When tetragonal In₂AlSb₃ (space group I4/mmm) is calculated with r²SCAN-L, the average DOS within approximately ±0.2 eV of the Fermi level is 0.609 states/eV per atom.

When monoclinic Cd₂Hg₂ZnSe₃S₂ (space group Cm) (+2% isotropic strain within the (100) plane) is calculated with GGA-PBEsol, the volume is 26 A^3/atom.